{"compound": "trigonal InGa35N36", "space_group": "P3m1, trigonal", "method": "r2SCANh", "calculated E_gap [eV]": 3.0}
{"compound": "trigonal Ba8Nb7O24", "space_group": "P3m1, trigonal", "system": "(0001) face", "method": "r²SCAN", "remark": "on the Ba side of (0001), C next to Nb, H to O", "r2SCAN dissociative adsorption energy of CH4 (adjacent fragments) [eV]": 2.30}
{"compound": "rhombohedral Lu2Co3Al", "space_group": "R-3m, rhombohedral", "system": "(0001) face, slab: large", "method": "r²SCAN", "r²SCAN adsorption energy of O [eV]": -2.769}
{"compound": "tetragonal BeZnGe2As4", "space_group": "I-4, tetragonal", "method": "r²SCAN", "formation energy from the elements [eV atom⁻¹]": -0.2}
{"compound": "rhombohedral Pd4Al3Ge", "space_group": "R3, rhombohedral", "system": "(10-11) face", "method": "RPBE", "RPBE-calculated hydrogen adsorption energy ΔE_H* [eV]": 0.03, "RPBE-calculated sulfur adsorption energy ΔE_S* [eV]": -1.031, "RPBE adsorption energy difference E_ads(H) − E_ads(S) [eV]": 1.06}
{"compound": "hexagonal Nb5Ge3B", "space_group": "P6_3/mcm, hexagonal", "method": "r²SCAN", "formation energy from the elements [eV atom⁻¹]": -0.6}
{"compound": "triclinic Zn8SnSi7Sb4As12", "space_group": "P1, triclinic", "method": "r2SCANh", "formation energy from the elements [eV atom⁻¹]": -0.2}
{"compound": "tetragonal RbFe2As2", "space_group": "I4/mmm, tetragonal", "method": "r²SCAN", "rigidity modulus [GPa]": 24, "modulus of elasticity [GPa]": 59}
{"compound": "monoclinic Mg5CdO6", "space_group": "C2/m, monoclinic", "method": "HSE06", "calculated E_gap [eV]": 4.5}
{"compound": "triclinic PbCuAsO4", "space_group": "P-1, triclinic", "system": "(010) face", "method": "r2SCAN+rVV10", "VBM depth below vacuum [eV]": 5.8}
{"compound": "Ti2CoNi5", "space_group": "Cmcm", "method": "r²SCAN", "atomic volume [Å³ per atom]": 11}
{"compound": "tetragonal Li2Pd5Te", "space_group": "I4/mmm, tetragonal", "method": "r²SCAN", "calculated E_gap [eV]": 0.0}
{"compound": "trigonal Mg3Se2S", "space_group": "P-3m1, trigonal", "method": "r2SCAN+rVV10", "atomic volume [Å³ per atom]": 19}
{"compound": "orthorhombic YMoB4", "space_group": "Pbam, orthorhombic", "method": "r2SCAN+rVV10", "area-weighted mean surface energy from the Wulff construction [J m-2]": 2.867, "relative area of the most exposed facet family in the Wulff construction [%]": 35, "flatness of the minimum-surface-energy crystal shape": 1.03, "crystal elongation from the Wulff construction": 1.05, "Wulff crystal sphericity": 0.94, "formation energy of a 5 nm nanoparticle [eV atom⁻¹]": -0.448}
{"compound": "monoclinic CaSi7N10", "space_group": "Pc, monoclinic", "method": "r²SCAN", "atomic volume [Å³ per atom]": 12}
{"compound": "Cu2CdSnS4", "space_group": "Pmn21", "system": "neutral Cu vacancy, Cu-rich", "method": "r²SCAN", "defect formation enthalpy ΔHf [eV]": 0.6}